First-principles data

adsorbate-free wurtzite-type ZnO(10-10), surface Zn atom (bonded to 3 O, and to N of the adsorbate; 0.1 Å below the adsorbate-free surface's top heavy atom; one of 2 alike) beside the adsorbed product of the step Hf(NEtMe)4 → Hf(NEtMe)3* + NEtMe*, coverage 0.75 per nm² by HSE06 ΔSCF on r2SCAN+rVV10 geometries (remark: its lab check passed, but had no case like this; its calibration, in a metal, may not carry over; the product may have lower forms) -> BE(Zn 2p3/2) relative to E_vac of the surface prior to adsorption (single-line experimental calibration) 1026.53 eV
amorphous InGaZnO4 surface at a coverage of 6.9 OH per nm², surface Zn atom (bonded to 4 O; 2.6 Å below the adsorbate-free surface's top heavy atom; one of 2 alike) beside reacted SiMe3Cl (split into C3H9Si (on O) and Cl (on In)), coverage 0.86 per nm² by PBEsol ΔSCF on r2SCAN+rVV10 geometries (remark: its lab check passed, but had no case like this; one small patch, and a learned potential made the glass; the surface is metastable, as it has a lower form; its calibration, in a metal, may not carry over; other products may be lower) -> BE(Zn 2p3/2) relative to E_vac of the surface prior to adsorption (single-line experimental calibration) 1026.01 eV